iron monoaluminide (FeAl) (R-3m)
functional: PBEsol+DMFT
remark: not the ground state
largest persistent d-electron local moment in the paramagnet: 1.500 Bohr magnetons
instantaneous d-shell moment (maximum over sites): 2.158 Bohr magnetons
quasi-particle mass in units of the bare band mass: 3.726

PtCo2PdNi4 (Pmmm), under uniaxial strain of +0.5% in the [100] direction
functional: PBEsol+DMFT
largest persistent d-electron local moment in the paramagnet: 1.519 Bohr magnetons
instantaneous d-shell moment (maximum over sites): 1.854 Bohr magnetons
quasi-particle mass in units of the bare band mass: 3.228

Rb2MnH4 (I4/mmm), lattice fixed to that of Rb2MgH4
functional: PBEsol+DMFT
largest persistent d-electron local moment in the paramagnet: 3.993 Bohr magnetons
instantaneous d-shell moment (maximum over sites): 4.070 Bohr magnetons

Mn3AlB4 (Pmmm), +1% biaxial strain in the (001) plane
functional: PBEsol+DMFT
largest persistent d-electron local moment in the paramagnet: 1.370 Bohr magnetons
instantaneous d-shell moment (maximum over sites): 2.223 Bohr magnetons